Computed values

[r2SCAN+rVV10] Ag2NaS4Sb [I222]: mass per unit volume = 4.36 g cm⁻³, decomposition energy ΔEd (compound minus competing phases) = 59 meV/atom, E_coh = 3.22 eV/atom
[r2SCAN+rVV10] Be4KN4Y [P4/nbm]: net magnetization = 0.00 μB per atom